compound & case & theory & result \\
\hline
product complex for the gas-phase ligand-exchange reaction Al(C2H5)2Cl + Zn(C2H5)2 → Al(C2H5)3 + Zn(C2H5)Cl & singlet spin state & ωB97X-D3(BJ) & Zn-Cl distance (bond that the reaction forms) 2.47 Å; Zn-Cl Mayer bond order (bond that the reaction forms) 0.43 \\
activated complex through which SiCl3CH2CH3 and Zn(C2H5)2 exchange ligands in the gas phase to form SiCl2(CH2CH3)2 and Zn(C2H5)Cl & reaction path with 2S+1 = 1 & ωB97X-D3(BJ) & Zn-Cl distance (forming bond) 2.58 Å; Zn-Cl Mayer bond order (forming bond) 0.29 \\